First-principles data

formula & symmetry & case & method & conduction band minimum below the vacuum level [eV] \\
\hline
Al₂BPAs₂(11-20) surface & #156 & film thickness 5.6 Å & HISS+SOC & 4.35 \\
Zn₂SiO₄(101) surface & #121 & film thickness 12.1 Å & BEEF-vdW & 4.60 \\